According to DFT (r2SCAN), diffusion of Mo-site Al via Mo vacancies in Mo has a migration energy (E$_m$) for three-dimensional transport of 1.58 eV, a maximum E$_{saddle}$ among steps that move the dopant of 0.77 eV, an E$_a$ for diffusion of 4.52 eV, an E$_f$^vac of 3.07 eV and an E$_b$ (solute–vacancy, positive = attractive) of 0.12 eV.
According to DFT (r2SCAN), diffusion of Si-site Se via Si vacancies in 3C-SiC (charge state 0, unpaired electrons: 2) (remark: In r2SCAN the search met a form with two or more host atoms on other elements' sites, 1.6 eV under the path's top) has a migration energy (E$_m$) for three-dimensional transport of 5.27 eV and a maximum E$_{saddle}$ among steps that move the dopant of 0.67 eV.
At the CCSD(T) embedded in RPA+ level, Be interstitial migration in zinc oxide ZnO (charge state +2) (remark: this method missed its lab check) shows a diffusion barrier in the (0 0 1) plane of 0.73 eV.
At the hybrid DFT (HSE06) level, N interstitial migration in bulk 2H-MoS$_2$ (charge state -1) shows a migration energy in the (0 0 1) plane of 2.40 eV.
At the HSE06 on a learned potential's paths level, Zn interstitial migration in S1 Se3 Zn4 in P-43m (ion charge: 2, path: the easiest) shows an E$_m$ of 0.71 eV.
According to RPA+ on r2SCAN's orbitals, Ag interstitial migration in monoclinic ZrO$_2$ (charge state +2, unpaired electrons: 1) (remark: The program warned of lost_moment; this method missed its lab check) has a migration energy barrier for 3D percolation of 2.77 eV.
At the DFT (r2SCAN) level, S interstitial migration in wurtzite BeO (charge state +2) shows a migration barrier along [1 1 0] of 0.72 eV, a (0 0 1) in-plane migration barrier (upper bound) of 0.82 eV and an upper bound for the barrier height of long-range 3-D migration of 1.35 eV.
At the DFT (r2SCAN) level, S interstitial migration in α-quartz GeO$_2$ (charge state +2) shows a migration energy (E$_m$) for three-dimensional transport of 1.19 eV.
According to RPA+ on HSE06's orbitals, Au migration by the interstitial mechanism in BAs (zinc-blende, charge -1) (remark: HSE06's own value at that k-point differs by 0.37 eV from that with the cell's usual sampling, so the defect's levels disperse or its state differs; this method missed its lab check) has a diffusion barrier in the (1 1 -1) plane of 1.72 eV.
At the hybrid DFT (HSE06) level, As interstitial migration in polar orthorhombic HfO$_2$ (charge state -1) (remark: this method missed its lab check) shows a migration barrier along [1 0 0] of 0.61 eV.
According to hybrid DFT (HSE06), Na interstitial migration in θ-Al$_2$O$_3$ (charge state +1) has a migration barrier along [0 1 0] of 0.39 eV.
At the hybrid DFT (HSE06) level, Pd interstitial migration in rhombohedral LiTaO$_3$ (charge state 0) (remark: In r2SCAN a form with the displaced host atom further from the guest, or the host further rearranged, lies up to 0.4 eV below the lowest compact form) shows a migration energy in the (0 0 1) plane of 0.50 eV.